## Tl<sub>3</sub>PaSn<sub>2</sub>S<sub>6</sub> in C2/m, No. 12
r2SCAN+rVV10 results
electrons per atom (filled shells, Tl 6s): 1.9
band centre from the valence band top (filled shells, Tl 6s): -4.47 eV
electrons per atom (filled shells, Tl 6p): 0.9
electrons per atom (filled shells, Pa 6d): 2.8
electrons per atom (filled shells, Pa 5f): 1.6
band centre from the valence band top (filled shells, Pa 5f): -1.58 eV

## LaNi<sub>12</sub> in I4/mmm, No. 139
r²SCAN results
electrons per atom (filled shells, La 5d): 2.6
band centre from the Fermi level (filled shells, La 5d): -3.12 eV
electrons per atom (filled shells, La 4f): 0.3
band centre from the Fermi level (filled shells, La 4f): -2.03 eV
electrons per atom (filled shells, Ni 3d): 8.8
band centre from the Fermi level (filled shells, Ni 3d): -2.22 eV

## BaLaAu<sub>10</sub> in Pmmm, No. 47
r²SCAN results
electrons per atom (filled shells, Ba 5p): 6.0
band centre from the Fermi level (filled shells, Ba 5p): -13.87 eV
electrons per atom (filled shells, La 5d): 2.0
band centre from the Fermi level (filled shells, La 5d): -3.28 eV
electrons per atom (filled shells, La 4f): 0.2
band centre from the Fermi level (filled shells, La 4f): -2.90 eV

## Ti<sub>4</sub>CAs<sub>2</sub>N in P-3m1, No. 164
r²SCAN results
electrons per atom (filled shells, As 4p): 3.7
band centre from the Fermi level (filled shells, As 4p): -3.39 eV
electrons per atom (filled shells, N 2p): 4.2
band centre from the Fermi level (filled shells, N 2p): -5.20 eV

## La<sub>6</sub>CoRuSn<sub>2</sub> in I4/mmm, No. 139
r²SCAN results
electrons per atom (filled shells, La 5d): 2.1
band centre from the Fermi level (filled shells, La 5d): -2.06 eV
electrons per atom (filled shells, La 4f): 0.2
band centre from the Fermi level (filled shells, La 4f): -1.70 eV
electrons per atom (filled shells, Co 3d): 7.9
band centre from the Fermi level (filled shells, Co 3d): -2.40 eV

## InZrTe in P4/nmm, No. 129
r²SCAN results
electrons per atom (filled shells, Te 5s): 1.7
band centre from the Fermi level (filled shells, Te 5s): -11.78 eV
electrons per atom (filled shells, Te 5p): 4.3
band centre from the Fermi level (filled shells, Te 5p): -3.49 eV

## FeNiRh4Ga2 in P4/mmm
r²SCAN results
electrons per atom (filled shells, Ga 4s): 1.2
band centre from the Fermi level (filled shells, Ga 4s): -7.68 eV
electrons per atom (filled shells, Ga 4p): 2.3
band centre from the Fermi level (filled shells, Ga 4p): -4.29 eV

## Ca<sub>3</sub>SbP in Pmmn, No. 59
r2SCAN+rVV10 results
electrons per atom (filled shells, Sb 5s): 1.8
band centre from the valence band top (filled shells, Sb 5s): -8.16 eV
electrons per atom (filled shells, Sb 5p): 4.9
band centre from the valence band top (filled shells, Sb 5p): -1.22 eV
electrons per atom (filled shells, P 3p): 5.0
band centre from the valence band top (filled shells, P 3p): -1.62 eV

## Y<sub>3</sub>NiPt<sub>8</sub> in Cm, No. 8
r²SCAN results
electrons per atom (filled shells, Y 4d): 2.0
band centre from the Fermi level (filled shells, Y 4d): -3.15 eV
electrons per atom (filled shells, Ni 3d): 8.8
band centre from the Fermi level (filled shells, Ni 3d): -1.56 eV
electrons per atom (filled shells, Pt 5d): 9.0
band centre from the Fermi level (filled shells, Pt 5d): -3.56 eV

## Cu<sub>5</sub>GaP in P4/mmm, No. 123
r²SCAN results
electrons per atom (filled shells, Cu 3d): 9.7
band centre from the Fermi level (filled shells, Cu 3d): -3.45 eV
electrons per atom (filled shells, Ga 4s): 1.4
band centre from the Fermi level (filled shells, Ga 4s): -7.32 eV
electrons per atom (filled shells, Ga 4p): 3.0
band centre from the Fermi level (filled shells, Ga 4p): -3.71 eV

## tetragonal Cu2MgSiTe4 in I-42m
r2SCAN+rVV10 results
electrons per atom (filled shells, Cu 3d): 9.8
band centre from the valence band top (filled shells, Cu 3d): -2.20 eV
electrons per atom (filled shells, Si 3p): 2.5
electrons per atom (filled shells, Te 5s): 1.8
band centre from the valence band top (filled shells, Te 5s): -11.67 eV
electrons per atom (filled shells, Te 5p): 4.7

## Ba8PdPtAu2 in P2/m
r²SCAN results
electrons per atom (filled shells, Ba 5p): 6.0
band centre from the Fermi level (filled shells, Ba 5p): -14.48 eV
electrons per atom (filled shells, Pd 4d): 9.7
band centre from the Fermi level (filled shells, Pd 4d): -2.93 eV
electrons per atom (filled shells, Pt 5d): 9.5
band centre from the Fermi level (filled shells, Pt 5d): -3.07 eV

## La<sub>4</sub>CNCl<sub>2</sub> in P2/m, No. 10
r²SCAN results
electrons per atom (filled shells, N 2p): 3.9
band centre from the Fermi level (filled shells, N 2p): -3.17 eV
electrons per atom (filled shells, Cl 3p): 5.3
band centre from the Fermi level (filled shells, Cl 3p): -6.59 eV

## ZnMnGa<sub>4</sub>Se<sub>8</sub> in P-4, No. 81
r2SCAN+rVV10 results
electrons per atom (filled shells, Ga 4p): 1.7
electrons per atom (filled shells, Se 4p): 4.6
band centre from the valence band top (filled shells, Se 4p): -2.41 eV

## Eu<sub>6</sub>SeO<sub>12</sub> in R-3, No. 148
r²SCAN results
electrons per atom (filled shells, O 2p): 4.8
band centre from the valence band top (filled shells, O 2p): -2.66 eV

## CuSi<sub>2</sub>P<sub>3</sub> in Imm2, No. 44
r²SCAN results
electrons per atom (filled shells, Cu 3d): 9.7
band centre from the Fermi level (filled shells, Cu 3d): -3.54 eV
electrons per atom (filled shells, Si 3p): 2.4
electrons per atom (filled shells, P 3p): 3.8
band centre from the Fermi level (filled shells, P 3p): -4.82 eV

## Na<sub>2</sub>ScInSe<sub>4</sub> in P2/m, No. 10
r²SCAN results
electrons per atom (filled shells, Sc 3d): 1.5
electrons per atom (filled shells, In 5s): 1.0
band centre from the valence band top (filled shells, In 5s): -5.58 eV
electrons per atom (filled shells, In 5p): 1.6
electrons per atom (filled shells, Se 4p): 4.9
band centre from the valence band top (filled shells, Se 4p): -1.76 eV

## NdAuGe in P6<sub>3</sub>mc, No. 186
r²SCAN results
electrons per atom (filled shells, Nd 5d): 2.1
band centre from the Fermi level (filled shells, Nd 5d): -2.97 eV
electrons per atom (filled shells, Au 5d): 9.5
band centre from the Fermi level (filled shells, Au 5d): -5.45 eV
electrons per atom (filled shells, Ge 4s): 1.4
band centre from the Fermi level (filled shells, Ge 4s): -9.01 eV

## Sr<sub>2</sub>Pt<sub>4</sub>Zn<sub>3</sub>Sn in P-4m2, No. 115
r²SCAN results
electrons per atom (filled shells, Pt 5d): 9.3
band centre from the Fermi level (filled shells, Pt 5d): -3.19 eV
electrons per atom (filled shells, Zn 3d): 10
band centre from the Fermi level (filled shells, Zn 3d): -7.25 eV
electrons per atom (filled shells, Sn 5s): 1.6
band centre from the Fermi level (filled shells, Sn 5s): -7.75 eV

## Ba3SrPo4 in Cmmm
r2SCAN+rVV10 results
electrons per atom (filled shells, Ba 5p): 6.0
band centre from the valence band top (filled shells, Ba 5p): -12.93 eV
electrons per atom (filled shells, Po 6p): 5.4
band centre from the valence band top (filled shells, Po 6p): -1.12 eV

## AgCuTiTe3 in C2/m
r2SCAN+rVV10 results
electrons per atom (filled shells, Ag 4d): 9.8
band centre from the valence band top (filled shells, Ag 4d): -4.79 eV
electrons per atom (filled shells, Cu 3d): 9.8
band centre from the valence band top (filled shells, Cu 3d): -2.95 eV
electrons per atom (filled shells, Ti 3d): 2.8
band centre from the valence band top (filled shells, Ti 3d): -2.18 eV

## CuGeTe<sub>4</sub> in C2/m, No. 12
r2SCAN+rVV10 results
electrons per atom (filled shells, Cu 3d): 9.7
band centre from the Fermi level (filled shells, Cu 3d): -3.23 eV
electrons per atom (filled shells, Ge 4s): 1.6
band centre from the Fermi level (filled shells, Ge 4s): -8.30 eV
electrons per atom (filled shells, Ge 4p): 2.5
electrons per atom (filled shells, Te 5s): 1.9

## Cu<sub>6</sub>Ag in Immm, No. 71
r²SCAN results
electrons per atom (filled shells, Cu 3d): 9.8
band centre from the Fermi level (filled shells, Cu 3d): -2.91 eV
electrons per atom (filled shells, Ag 4d): 9.8
band centre from the Fermi level (filled shells, Ag 4d): -5.27 eV

## CaY3Mn4O12 in Pm
r2SCAN+U results
electrons per atom (filled shells, Y 4d): 1.2
band centre from the Fermi level (filled shells, Y 4d): -4.48 eV
electrons per atom (filled shells, Mn 3d): 4.9
band centre from the Fermi level (filled shells, Mn 3d): -4.58 eV
electrons per atom (filled shells, O 2p): 5.0
band centre from the Fermi level (filled shells, O 2p): -3.99 eV

## PaTcSiH<sub>2</sub> in Cmcm, No. 63
r²SCAN results
electrons per atom (filled shells, Si 3p): 2.5
band centre from the Fermi level (filled shells, Si 3p): -3.34 eV
electrons per atom (filled shells, H 1s): 0.9
band centre from the Fermi level (filled shells, H 1s): -6.18 eV

## Bi<sub>2</sub>Sn<sub>3</sub>Te<sub>6</sub> in R-3m, No. 166
r2SCAN+rVV10 results
electrons per atom (filled shells, Te 5s): 1.8
band centre from the valence band top (filled shells, Te 5s): -11.37 eV
electrons per atom (filled shells, Te 5p): 4.3
band centre from the valence band top (filled shells, Te 5p): -2.85 eV

## Ba<sub>2</sub>MnO<sub>4</sub> in Pnma, No. 62
r2SCAN+U results
electrons per atom (filled shells, Ba 5p): 5.9
band centre from the valence band top (filled shells, Ba 5p): -12.01 eV
electrons per atom (filled shells, Mn 3d): 4.9
band centre from the valence band top (filled shells, Mn 3d): -4.18 eV
electrons per atom (filled shells, O 2p): 5.1
band centre from the valence band top (filled shells, O 2p): -3.13 eV

## RbNa<sub>2</sub>BO<sub>3</sub> in Pmmn, No. 59
r²SCAN results
electrons per atom (filled shells, Rb 4p): 5.9
band centre from the valence band top (filled shells, Rb 4p): -10.40 eV
electrons per atom (filled shells, B 2p): 1.1
band centre from the valence band top (filled shells, B 2p): -4.03 eV
electrons per atom (filled shells, O 2p): 5.2
band centre from the valence band top (filled shells, O 2p): -2.38 eV

## CsScP<sub>2</sub>Se<sub>3</sub>S<sub>4</sub> in C2, No. 5
r2SCAN+rVV10 results
electrons per atom (filled shells, Cs 5p): 6.0
band centre from the valence band top (filled shells, Cs 5p): -7.34 eV
electrons per atom (filled shells, Sc 3d): 1.6
electrons per atom (filled shells, P 3p): 2.9
electrons per atom (filled shells, Se 4p): 4.5
band centre from the valence band top (filled shells, Se 4p): -1.94 eV

## Ag2HfI8 in C2/m
r2SCAN+rVV10 results
electrons per atom (filled shells, Ag 4d): 9.9
band centre from the valence band top (filled shells, Ag 4d): -3.28 eV
electrons per atom (filled shells, Hf 5d): 2.6
electrons per atom (filled shells, I 5p): 5.2
band centre from the valence band top (filled shells, I 5p): -1.98 eV

## TlCoF<sub>5</sub> in C2/c, No. 15
r2SCAN+U results
electrons per atom (filled shells, Tl 6s): 0.6
band centre from the valence band top (filled shells, Tl 6s): -6.64 eV
electrons per atom (filled shells, Tl 6p): 0.5
band centre from the valence band top (filled shells, Tl 6p): -4.55 eV
electrons per atom (filled shells, Co 3d): 7.1
band centre from the valence band top (filled shells, Co 3d): -2.09 eV

## Fe<sub>3</sub>Ga in I4/mmm, No. 139
r²SCAN results
electrons per atom (filled shells, Fe 3d): 6.8
band centre from the Fermi level (filled shells, Fe 3d): -2.62 eV
electrons per atom (filled shells, Ga 4s): 1.3
band centre from the Fermi level (filled shells, Ga 4s): -7.76 eV
electrons per atom (filled shells, Ga 4p): 2.8
band centre from the Fermi level (filled shells, Ga 4p): -3.90 eV